First-principles data

compound & space group & system & theory & result \\
\hline
TaVMoCu & F$\bar{4}$3m & - & PET-OMat-S (machine-learned potential) & longitudinal speed of sound in a polycrystal 4.498 km/s; transverse speed of sound in a polycrystal 1.757 km/s; elastic Debye temperature 240.3 K \\
PbSnSeTe & Amm2 & (010) plane strained biaxially by +2% & r2SCAN+rVV10 & volume 30.9 Å³ per atom \\
Na$_2$TlNbO$_4$ & I$\bar{4}$2m & - & HSE06+BSE & binding energy of the lowest direct exciton 0.571 eV; energy of the lowest bright exciton 4.123 eV; refractive index at 589 nm with excitons 2.184 \\
Sn4O5 & I4/m & - & r2SCAN & density of states within about 0.2 eV of the Fermi level 0.353 states/eV per atom \\
RaSrMgMoO$_6$ & F$\bar{4}$3m & - & MS0 & mean electron mass 1.12 electron masses \\
Ca2Pd4SiGeAs2 & Amm2 & - & PBEsol & lattice constant a 6.027 Å; lattice constant b 5.966 Å; lattice constant c 10.03 Å; density 6.966 g/cm³; mean distance to the nearest neighbour 2.562 Å \\
SrCaPt2Ge2Si4 & Amm2 & - & r2SCAN-L & volume 19.1 Å³ per atom \\
Ti$_2$PtPdIn$_2$ & P$\bar{6}$m2 & - & HSE06 & density of states within about 0.2 eV of the Fermi level 0.471 states/eV per atom \\